First-principles data

Q: What does transition-state theory on PBEsol give for an isolated Ni adatom at the B-type step (triangular microfacet) on Hf(0001) (remark: the same calculation in r2SCAN+rVV10 missed its lab check on barriers)?
A: The terrace site-to-site jump frequency per path at 25 °C is 4.5e+08 s⁻¹, the terrace site-to-site jump frequency per path at 100 °C is 2.6e+09 s⁻¹, the terrace site-to-site jump frequency per path at 250 °C is 1.9e+10 s⁻¹ and the terrace site-to-site jump frequency per path at 400 °C is 5.9e+10 s⁻¹.